Task: estimate the r2SCAN+rVV10 result for C<sub>2</sub>H<sub>2</sub> on an initially clean (010) face of NiSi, orthorhombic Pnma cell, shortest axis b (molecularly adsorbed at 0.89 per nm²) (remark: the thin slab distorts; the surface is metastable, as it has a lower form).
Answer: shortest bond length between an C atom of the adsorbate and an Si atom of the surface 1.88 Å, largest C-C bond length change upon adsorption 0.156 Å and maximum change in C–H bond length upon adsorption 0.029 Å